r2SCAN+rVV10 gives MeSH adsorbed on W(110), with half a layer of O in threefold hollows (2×1) (coverage 0.88 per nm², intact) (remark: at best metastable, as a reacted form is lower in r2SCAN+rVV10) a shortest bond from adsorbate S to surface W of 2.45 Å, a largest Δd(S-H) on adsorption of 0.020 Å, a largest Δd(C-H) on adsorption of 0.002 Å and a largest Δd(S-C) on adsorption of 0.001 Å.